DFT results

triclinic C10H10O4S2 (P-1) was studied in r2SCAN+rVV10, where its harmonic average of the effective mass of holes over crystal directions equals 1.643 m₀.
Within DFT-PBEsol, monoclinic Zn8SeS3Te4 (C2) is found to have a harmonic average of the effective mass of holes over crystal directions of 0.266 m₀.
Within LAK, monoclinic Zn3MgO4 (Cm) is found to have a harmonic average of the effective mass of holes over crystal directions of 0.882 m₀.
Within r2SCAN+D3(BJ), C3H3BrO2 (Cmc21) (at 1 GPa) is found to have a harmonic average of the effective mass of holes over crystal directions of 4.036 m₀ and a 50th-percentile optical transition energy of 8.725 eV.
Within DFT (r2SCAN), rhombohedral Cd5S4Se (R3m) (-0.5% isotropic strain within the (0001) plane) is found to have a harmonic average of the effective mass of holes over crystal directions of 0.401 m₀, a strain energy per atom of 0.522 meV per atom and a mean in-plane normal stress in the tension-positive convention of -0.485 GPa.
Within GLLB-SC, akimotoite (MgSiO3) (R-3) is found to have a harmonic average of the effective mass of holes over crystal directions of 2.545 m₀.
orthorhombic SeO2Cl2 (Fdd2) was studied in GLLB-SC (remark: doubtful), where its harmonic average of the effective mass of holes over crystal directions equals 4.059 m₀.
Within HSE06+D3(BJ), orthorhombic C5H10CdN4O4S2 (P2_12_12_1) (under 6 GPa) (remark: doubtful) is found to have a harmonic average of the effective mass of holes over crystal directions of 3.243 m₀.
Within TM, trigonal PbMg2Cl6 (P-31m) (+3% isotropic strain within the (0001) plane) is found to have a harmonic average of the effective mass of holes over crystal directions of 1.214 m₀, a strain energy per atom of 8.160 meV per atom and a mean in-plane normal stress in the tension-positive convention of 1.795 GPa.
Within DFT (r2SCAN), rhombohedral Ga2CdAsPO7 (R3) (remark: doubtful) is found to have a harmonic average of the effective mass of holes over crystal directions of 6.300 m₀.
CaSb4 (P21/c) was studied in HSEsol (remark: doubtful), where its harmonic average of the effective mass of holes over crystal directions equals 0.474 m₀.
Within DFT (r2SCAN), trigonal CdPbS2 (P3m1) (lattice fixed to that of PbCdSe2) (remark: doubtful: a control may not isolate what it is meant to, or may not be quite as described) is found to have a harmonic average of the effective mass of holes over crystal directions of 0.910 m₀.
orthorhombic GeH3Cl (Cmc2_1) (-2% isotropic strain within the (001) plane) was studied in HLE17 (remark: doubtful), where its harmonic average of the effective mass of holes over crystal directions equals 2.209 m₀.
monoclinic K2H2Te (C2/c) was studied in PBEsol+D3(BJ), where its harmonic average of the effective mass of holes over crystal directions equals 2.804 m₀.
monoclinic CaSe2O5 (C2/c) was studied in vdW-DF, where its harmonic average of the effective mass of holes over crystal directions equals 2.969 m₀.
Within MS-B86bl, triclinic Os2As2TeSe (P-1) is found to have a harmonic average of the effective mass of holes over crystal directions of 0.557 m₀.
Within DFT-PBEsol, Cs3VO4 (Imm2) (on the lattice of Cs3TaO4) (remark: doubtful) is found to have a harmonic average of the effective mass of holes over crystal directions of 4.090 m₀.
rhombohedral Zn4CdMg2O7 (R3m) was studied in DFT (r2SCAN), where its harmonic average of the effective mass of holes over crystal directions equals 0.764 m₀.
Within DFT (LDA), C2Cl3N (Cmc21) (at 3 GPa) is found to have a harmonic average of the effective mass of holes over crystal directions of 1.746 m₀.
Within DFT (LDA), monoclinic C6H5NO3 (P2_1/m) (under 2 GPa) is found to have a harmonic average of the effective mass of holes over crystal directions of 2.119 m₀.
Within GAM, orthorhombic CuC2N3 (Pnma) (remark: doubtful) is found to have a harmonic average of the effective mass of holes over crystal directions of 1.232 m₀.
Zn2SeS (P-4m2) was studied in MVS, where its harmonic average of the effective mass of holes over crystal directions equals 0.437 m₀.
Within revTPSS, LaBaO2Br (I4mm) is found to have a harmonic average of the effective mass of holes over crystal directions of 2.992 m₀.
Within DFT (LDA), tetragonal Cs2GeCl5Br (I4mm) (remark: doubtful) is found to have a harmonic average of the effective mass of holes over crystal directions of 1.717 m₀.